First-principles data

amorphous phase of GeSe2, reaction Se-Se + HBr → Se-Br + H-Se of one molecule with one Se-Se bond, at one 2.34 Å bond picked for a low transition state and for a low product, with the attacked Se bonded to 1 Se and 1 Ge, and the leaving Se to 1 Se and 1 Ge at an angle of 101° to the bond, with the molecule beside it, before it reacts / r²SCAN+rVV10 (remark: a learned potential made the glass) / attacked selenium to leaving selenium distance 2.35 Å / distance between the attacked Se and the Br of the molecule 3.65 Å / distance d(Br–H) between the molecule's Br and the H being transferred 1.48 Å / separation between the departing selenium and the hydrogen being transferred 5.19 Å